According to ωB97M-V//r2SCAN+rVV10, the reaction [C8H17S]* + Hf(NMe2)4 → NMe2* + [C8H17S]Hf(NMe2)3 (Hf(NMe2)4 = tetrakis(dimethylamido)hafnium) at a full inhibitor layer of 1-octanethiol (bound by OctSH + OH* → C8H17S* + H2O; 4.2 per nm²), less one molecule per cell, on amorphous HfO2 with 6.7 OH per nm² (1.19 nm² cell) (remark: not checked against measurements; one patch of a glass that a learned potential made) has a reaction energy (from the separated reactants to the adsorbed products) of -0.56 eV.

According to transition-state theory on r2SCAN+rVV10, the reaction C2H5S* → C2H5* + S* at a full inhibitor layer of diethyl sulfide (bound by Et2S → C2H5S* + C2H5*; 2.2 per nm²) on clean TiN(100) surface (cell footprint 1.78 nm²) (remark: this method missed its lab check on layers' densities and losses; the product can fall back, so it assumes a further step that takes 1 s; the products may lie far above their lowest places; the reference surface relaxed to a lower form; with estimated vibrations) has a log10 of the net rate per site in s⁻¹, ignoring competing reactions (150 °C) of -5.7, a log10 of the net rate per site in s⁻¹, ignoring competing reactions (250 °C) of -4.5, a log10 of the net rate per site in s⁻¹, ignoring competing reactions (350 °C) of -3.8 and a log10 of the net rate per site in s⁻¹, ignoring competing reactions (450 °C) of -3.3.

At the transition-state theory on optB88-vdW//r2SCAN+rVV10 level, methoxo(methyl)bis(methylcyclopentadienyl)hafnium adsorbed on dried non-crystalline SiO2 featuring exposed, strained Si sites and free OH groups at an areal density of 1.4 nm⁻² (10 Pa gas pressure, 1.45 nm² cell) (remark: not checked against measurements; one patch of a glass that a learned potential made; the slab has a lower form) shows a log10 of the equilibrium fractional coverage by the intact molecule, ignoring reactions (250 °C) of 0.0.